Simulation summary

1L-WSe2/1L-HfNCl by r²SCAN+rVV10 => interlayer binding energy 14.81 meV Å⁻², interlayer separation 3.521 Å, interface dipole Δ 0.071 eV
P6/mmm YSi2(11-20) on R-3m CuGaO2(01-12) by r²SCAN+rVV10 => d_min (film–substrate) 1.89 Å, interface dipole Δ -0.12 eV
interface of AlAsSb (43.75% Sb) with InGaAs (62.5% In) grown on InP(110) by HSE06 with spin–orbit coupling => CBO (In0.625Ga0.375As − AlAs0.5625Sb0.4375) -0.875 eV, VBO (AlAs0.5625Sb0.4375 − In0.625Ga0.375As) -0.137 eV, calculated E_g(AlAs0.5625Sb0.4375) 1.565 eV, calculated E_g(In0.625Ga0.375As) 0.553 eV
Ge impurity at the Ga site of the NiAl(001)/GaAs(001) heterointerface, incorporated dose: 1.56x10^14 at/cm2 by DFT-r2SCAN (remark: an idealized interface; this method failed its lab check on Si and Ge) => site energy when replacing gallium in the interior of GaAs, with the main interface site taken as zero 0.66 eV, ΔE (replacing Ga in GaAs atomic layer 6, with respect to the main interface site) 0.49 eV, energy on the Ga site in the fourth atomic layer of GaAs relative to the main interface site 0.31 eV, dopant energy on the Ga lattice site in the second GaAs atomic layer from the interface, relative to the primary interface site 0.00 eV
ZrAl3 (001) contact to CaF2 (111) by r²SCAN+rVV10 with HSE06 band edges (remark: this method failed a lab check: a barrier's change between two metals on one substrate) => barrier height Φ_Bn 2.48 eV, barrier height Φ_Bp 7.01 eV
Ni3S2 (10-11) covered by Zr3O (0001) by r²SCAN+rVV10 => separation work 3.72 J/m2, d_min (film–substrate) 2.47 Å, work function of Zr3O minus that of Ni3S2 -0.30 eV
C2/m NiPS3(001) on C2/c Nb2O5(100) by r²SCAN+rVV10 => separation work 0.38 J/m2, d_min (film–substrate) 3.04 Å, interface dipole Δ -0.23 eV
interface of CdSeTe (87.5% Te) with MgTe grown on CdTe(001) by HSE06 with spin–orbit coupling => CBO (MgTe − CdSe0.125Te0.875) 1.165 eV, VBO (CdSe0.125Te0.875 − MgTe) 0.628 eV, calculated E_g(CdSe0.125Te0.875) 1.141 eV, calculated E_g(MgTe) 2.935 eV
HfMo2 (110) contact to HfO2 (010) (Pbca) by r²SCAN+rVV10 with HSE06 band edges (remark: this method failed a lab check: a barrier's change between two metals on one substrate) => barrier height Φ_Bn 1.20 eV, barrier height Φ_Bp 4.81 eV
interface of AlGaSb (37.5% Al) with InAs grown on GaSb(110) by HSE06 with spin–orbit coupling => CBO (InAs − Al0.375Ga0.625Sb) -1.258 eV, VBO (Al0.375Ga0.625Sb − InAs) 0.464 eV, calculated E_g(Al0.375Ga0.625Sb) 1.047 eV, calculated E_g(InAs) 0.253 eV
cubic GaN (111)B/BP (111)A heterojunction, coincidence cell 4 by DFT-HSE06 (remark: not checked against measurements) => VBO (GaN − BP) -2.08 eV, CBO (GaN − BP) -1.01 eV
crystalline Nb3WC4 on amorphous Al2O3 with 2 O/nm² between them by r²SCAN with HSE06 band edges (remark: a learned potential made the glass; doubtful) => barrier height Φ_Bp 3.144 eV
CdTe (100)/ZnSnSb2 (100) heterojunction, coincidence cell 3 by DFT-HSE06 (remark: not checked against measurements) => VBO (CdTe − ZnSnSb2) -1.16 eV, CBO (CdTe − ZnSnSb2) -0.22 eV
monolayer GeSe on HfN(100) by r²SCAN+rVV10 (remark: the sheet didn't stay whole) => unrelaxed work of adhesion 1.560 J/m2, interface distance d 2.854 Å, work function Φ of the contact 2.306 eV, ΔE_vac on adding the sheet 1.481 eV
V2Ga5/GaSb (001) interface by r²SCAN with HSE06 band edges (remark: this method failed its lab check) => barrier height Φ_Bn 0.48 eV, barrier height Φ_Bp 0.06 eV
P-3m1 PtTe2(0001) on Ia-3 Dy2O3(110) by r²SCAN+rVV10 with HSE06 band edges (remark: this method failed a lab check: a barrier's change between two metals on one substrate; 4f levels left out) => barrier height Φ_Bn 3.32 eV, barrier height Φ_Bp 2.17 eV